Calculations on ScRhIrIn (F-43m) with r²SCAN yield a N(E_F) including spin-orbit coupling of 0.20 per eV per atom. With r²SCAN, we obtain for Zr3Te (P4_2/n) a N(E_F) including spin-orbit coupling of 0.75 per eV per atom.